{"compound": "silicon", "system": "point defect Rh_Si, charge-neutral, 1 unpaired spin", "method": "DFT (PBEsol)", "remark": "rough, as its electronic state depends on the k-points", "nearest-neighbor Rh–Si distance [angstrom]": 2.30, "Rh–Si stretching force constant for the nearest Si atom [eV/Å²]": 9.7, "d(Rh–Si) for the 2nd–4th nearest Si atoms [angstrom]": 2.31, "bond-stretching force constant between rhodium and each of its 2nd to 4th closest silicon atoms [eV/Å²]": 8.6}
{"compound": "bilayer of a-Al₂O₃ on top of a-InGaZnO₄", "system": "O vacancy with added H (charge +3; 0.4 Å into the amorphous InGaZnO4 from the interface; nearest its centre are H at 0.0 Å, O at 1.0 Å and O at 2.3 Å) in a stack", "method": "PBEsol on HSE06 geometries", "remark": "atoms' shifts narrowly missed their lab check; one small model of the interface; includes a wider rearrangement of the stack; an unsure alignment; atoms move off their sites; the passivant doesn't stay bonded at the defect", "defect-induced initial-state O 1s binding-energy shift for one atom 3.2 Å from the defect center (lower-valued of 2 site types at that distance) [eV]": -0.20, "initial-state O 1s core-level shift (CLS) in binding energy due to the defect for a single atom at 3.2 Å from its centre (higher in value of 2 inequivalent sites there) [eV]": 1.08, "initial-state Al 2p binding energy shift due to the defect, for a single atom 3.2 Å from the defect centre [eV]": 1.47, "initial-state Ga 2p binding energy shift due to the defect, for a single atom 3.4 Å from the defect centre [eV]": 0.79}